First-principles data

With HSE06-D3//r²SCAN+rVV10, we obtain for SiHMe3 adsorbed on 4H-SiC(0001), with one H on each top Si atom (intact molecule, surface coverage 1.02 nm^-2) (remark: not checked against measurements) an adsorption energy (negative if bound) of -0.37 eV.